Cu2SnSr [P6_3/mmc, hexagonal] / rev-vdW-DF2 / bulk modulus 50 GPa
Mo2Sb3 [C2/m, monoclinic], substitutional Bi on the Sb site (site 3 of 3), 1 in 18 / DFT-PBEsol / substitution energy 0.68 eV
Ca2N2S (010) [C2/c, monoclinic], 3.9 Å film / DFT-PBEsol / surface energy 0.77 J/m²
CoCuNiTi [F-43m, cubic], substitutional Rh on the Ni site, 1 in 8 / r2SCAN+rVV10 / substitution energy -0.58 eV